First-principles data

According to HISS, a sheet of InGaSTe (R3m) (1 layer) (remark: doubtful) has an electron affinity of 4.06 eV.
At the HSE06@PBE level, the Ga6SbAs5 (10-10) surface (P31m) (18.2 Å slab) shows an electron affinity of 3.76 eV.
At the PBEsol level, the ZrPd2O6 (11-20) surface (P-31m) (5.1 Å slab) shows an electron affinity of 6.41 eV.
According to PBEsol, the Ac2S2Te (11-20) surface (P-3m1) (4.8 Å slab) has an electron affinity of 2.62 eV.
At the HSE06 level, the KRhSe2 (11-20) surface (R3m) (9.6 Å slab) shows an electron affinity of 3.14 eV.
According to PBEsol, the (010) surface of AlNbO4 (P21212) (9.9 Å film) has an electron affinity of 4.25 eV.
According to r2SCAN, the (110) surface of TiGeO4 (C2/m) (10.5 Å film) has an electron affinity of 4.72 eV.
According to HSE06, the ScAgF4 (010) surface (P21/c) (7.8 Å slab) has an electron affinity of 3.43 eV.
According to HISS, the Rb2Ni3S4 (110) surface (Fmmm) (7.5 Å slab) has an electron affinity of 3.24 eV.
At the MS-PBEl level, the Pb2CdSeTe2 (010) surface (Imm2) (6.2 Å slab) shows an electron affinity of 3.71 eV.
At the HSE06 level, the RbLiBr2 (100) surface (P4/nmm) (10.0 Å slab) shows an electron affinity of 1.63 eV.
According to PBEsol, a neutral Ti-on-Hf antisite (Ti_Hf) in a sheet of HfTiSnS6 (36-atom simulation cell) (remark: doubtful) has an electron affinity of 5.96 eV.
At the rev-vdW-DF2 level, the (110) surface of Al2AsBi (I-42d) (4.3 Å film) shows an electron affinity of 3.71 eV.
At the EV93 level, a sheet of Ti2Pt3Se10 (C2/m) (1 layer) shows an electron affinity of 4.50 eV.
At the LDA level, a freestanding sheet of In2Te5 (C2/m) (3L) shows an electron affinity of 4.33 eV.
According to optB88-vdW, a freestanding sheet of TeO3 (C2/m) (3L) has an electron affinity of 6.76 eV.
At the PBEsol level, the BeCd3S4 (100) surface (I-42m) (5.6 Å slab) shows an electron affinity of 5.10 eV.
According to HISS, the B5PAs2Sb2 (010) surface (Imm2) (6.9 Å slab) has an electron affinity of 4.36 eV.
According to PBEsol, the UCdO4 (010) surface (Cmmm) (7.1 Å slab) has an electron affinity of 4.84 eV.
At the PBEsol level, the TlAt (001) surface (Fm-3m) (7.0 Å slab) (remark: doubtful: the k-points may have missed a band edge, or a crossing of bands) shows an electron affinity of 2.98 eV.
According to vdW-DF-cx, the NiWO4 (010) surface (P21/c) (9.3 Å slab) has an electron affinity of 6.03 eV.
According to r2SCAN, the Cu2GeS3 (100) surface (Imm2) (5.6 Å slab) has an electron affinity of 5.06 eV.
At the N12-SX level, the CaO2 (010) surface (Pna21) (3.6 Å slab) shows an electron affinity of 1.50 eV.
According to HISS, the SnGeO4 (100) surface (Pmmm) (7.6 Å slab) has an electron affinity of 5.31 eV.
According to PBEsol, the clinopyroxene CaZnGe2O6 (001) surface (10.5 Å slab) has an electron affinity of 3.83 eV.
At the HSEsol level, a freestanding sheet of CuB2C8N8 (C2/m) (2L) shows an electron affinity of 6.23 eV.
According to LDA, the K2GeF6 (111) surface (Fm-3m) (14.2 Å slab) has an electron affinity of 2.04 eV.
At the HSE06 level, a film with its surfaces parallel to the (001) planes of CaSn2Te3 (film thickness ~13 Å, {110}-oriented with respect to the parent cubic axes, S in place of the outermost Te) shows an electron affinity of 4.15 eV.
At the SCAN level, the AcLaS4 (010) surface (Cm) (5.2 Å slab) shows an electron affinity of 2.40 eV.
At the vdW-DF2 level, the BaAuSbTe3 (010) surface (P21/m) (6.7 Å slab) shows an electron affinity of 3.93 eV.
At the r2SCAN level, the CsLiMgS2 (100) surface (I-4m2) (6.2 Å slab) shows an electron affinity of 2.42 eV.
At the r2SCAN level, the (11-20) surface of SrCrF6 (R-3m) (10.7 Å film) shows an electron affinity of 7.86 eV.